Computed values

formula & case & functional & remark & infrared band strength per cell for out-of-plane polarisation [km/mol] \\
\hline
α-cristobalite SiO2(101) surface with 4.9 single silanol groups per nm² & band of the antisymmetric C-H stretch of CH3 bonded to C (4 modes per cell) at the reacting site after the step O-SiMe3* + AlMe2(OiPr) → O-AlMe(OiPr)* + SiMe4 (earlier: SiMe3(NMe2) binds at O-H and loses NMe2 as HNMe2), 1.6 nm² cell & DFT-PBEsol & not checked against measurements; the product may have lower forms & 18 \\